Computed values

With r2SCAN (VASP, relaxed, k points: 4, spin orbit: False), we obtain for a-Ti0.50(Si,Ge)0.50/Si0.5Ge0.5 (contact sample 10, dopant: In on Ge, plane 3, site 3, NN: 2 Ge, 2 Si) an E_seg relative to the bulk of -0.47 eV, a ΦBn shift of 0.273 eV and a dopant-induced volume change of -1.77 Å³.
With HSE06 + spin-orbit coupling, we obtain for antimony replacing silicon at site 2 (surrounded by 2 Mo and 3 Si) in atomic plane 1 of sample 1 of an amorphous Mo0.33Si0.67 contact on silicon an E_seg relative to the bulk of -0.7 eV and a ΦBn shift of 0.009 eV.
Calculations on Si-site P at the junction of amorphous Ti0.50Si0.50 with Si (wide sample no. 6, plane 1, site no. 5, local environment: 1 Ti, 4 Si) with r2SCAN (VASP, unrelaxed, cutoff ev: 450, datasets: semicore) yield an E_seg relative to the bulk of -0.4 eV and a ΦBn shift of -0.098 eV.
With r2SCAN (our DFT code, unrelaxed), we obtain for a-Ti0.33Si0.67/Si (contact sample 2, dopant: In_Si, plane 2, site 1, NN: 4 Si) an E_seg relative to the bulk of -0.12 eV and a ΦBn shift of 0.320 eV.
Calculations on Si-site Ga at the junction of amorphous Ti0.50Si0.50 with Si (wide sample no. 3, plane 2, site no. 6, local environment: 2 Ti, 4 Si) with r2SCAN (VASP, unrelaxed, cutoff ev: 500, datasets: semicore) yield an E_seg relative to the bulk of -0.88 eV and a ΦBn shift of 0.07 eV.
With r2SCAN (our DFT code, unrelaxed), we obtain for the amorphous Ti0.50(Si,Ge)0.50 contact to Si0.5Ge0.5 with Ge replaced by B at film site 3 (neighbouring atoms 4 Ti and 3 Si, wide sample 3) an E_seg relative to the bulk of -0.95 eV and a ΦBn shift of 0.031 eV.
Calculations on a-Ti0.50Si0.50/Si (contact sample 23, dopant: B_Si, plane 4, site 1, NN: 4 Si) with HSE06 + spin-orbit coupling yield an E_seg relative to the bulk of -0.69 eV and a ΦBn shift of 0.740 eV.
Calculations on Se for Si in the film (site 6, with 7 Ti and 2 Si as neighbours) at a contact of amorphous Ti0.50Si0.50 on Si, wide sample 3 with r2SCAN (VASP, relaxed) yield an E_seg relative to the bulk of -1.22 eV, a ΦBn shift of 0.038 eV and a dopant-induced volume change of 7.05 Å³.
Calculations on a-Ni0.50(Si,Ge)0.50/Si0.5Ge0.5 (contact sample 3, dopant: P on Ge, plane 3, site 2, NN: 3 Ge, 1 Si) with r2SCAN (VASP, unrelaxed) yield an E_seg relative to the bulk of -0.7 eV and a ΦBn shift of -0.415 eV.
Calculations on the Al dopant occupying the Ge position surrounded by 7 Ti and 2 Si within amorphous Ti0.62(Si,Ge)0.38 in contact with Si0.5Ge0.5 (site 6 of sample 4) with HSE06 (VASP, unrelaxed) yield an E_seg relative to the bulk of -0.21 eV and a ΦBn shift of 0.02 eV.
With r2SCAN (our DFT code, on VASP's structure), we obtain for wide sample 3 of an amorphous Ti0.50(Si,Ge)0.50 contact to Si0.5Ge0.5 with S inserted in a void within the film (site 1, next to 1 Ti, 3 Ge and 3 Si) an E_seg relative to the bulk of -2.22 eV and a ΦBn shift of -0.036 eV.
With r2SCAN (our DFT code, on VASP's structure), we obtain for gallium replacing silicon at site 2 (surrounded by 2 Ge and 2 Si) in atomic layer 2 of sample 1 of an amorphous Ni0.50(Si,Ge)0.50 contact on Si0.5Ge0.5 an E_seg relative to the bulk of -0.31 eV and a ΦBn shift of 0.282 eV.
Calculations on As for Si in the film (site 9, with 6 Ti and 3 Si as neighbours) at a contact of amorphous Ti0.50Si0.50 on Si, sample 1 with HSE06 (our DFT code, unrelaxed, k points: 2) yield an E_seg relative to the bulk of -0.65 eV and a ΦBn shift of 0.008 eV.
Calculations on a-Ti0.62(Si,Ge)0.38/Si0.5Ge0.5 contact sample #3 with Si-site As (plane 1, site #1, neighbors 3 × Ti, 2 × Ge, 1 × Si) with r2SCAN (VASP, unrelaxed, k points: 4) yield an E_seg relative to the bulk of -1.35 eV and a ΦBn shift of -0.107 eV.
With r2SCAN (our DFT code, on VASP's structure, force limit: 0.01, spin orbit: False), we obtain for tin replacing silicon at site 1 (surrounded by 1 Ge and 3 Si) in atomic layer 3 of sample 13 of an amorphous Ti0.50(Si,Ge)0.50 contact on Si0.5Ge0.5 an E_seg relative to the bulk of 0.05 eV and a ΦBn shift of 0.059 eV.
With r2SCAN (VASP, relaxed, force limit: 0.01), we obtain for boron incorporated in the film on the germanium site surrounded by 5 titanium and 3 germanium atoms (site 5) in sample 3 of germanium contacted with amorphous Ti0.50Ge0.50 an E_seg relative to the bulk of 0.44 eV, a ΦBn shift of 0.015 eV and a dopant-induced volume change of -4.61 Å³.